First-principles data

r2SCAN with spin-orbit coupling gives Zn3TeSe2 (Cc) a r2SCAN k-linear spin-splitting coefficient at the CBM of 0.02 eV Å, a r2SCAN Rashba fraction of the CBM spin texture of 0.00 % and a r2SCAN VBM valley splitting of 0.000 meV.
r2SCAN with spin-orbit coupling predicts that ordered In$_{0.75}$Al$_{0.25}$P (I$\bar{4}$2m, no. 121) has a r2SCAN k-linear spin-splitting coefficient at the CBM of 0.00 eV Å, a r2SCAN Rashba fraction of the CBM spin texture of 0.00 % and a r2SCAN VBM valley splitting of 0.000 meV.
r2SCAN with spin-orbit coupling predicts that ZnAlSbTe (R3m, no. 160) has a r2SCAN k-linear spin-splitting coefficient at the CBM of 0.12 eV Å, a r2SCAN Rashba fraction of the CBM spin texture of 100 %, a single-axis share of the spin texture at the conduction band minimum in r²SCAN of 50 %, an overall single-axis fraction of the CBM spin texture (r2SCAN) of 50 % and a r2SCAN VBM valley splitting of 0.000 meV.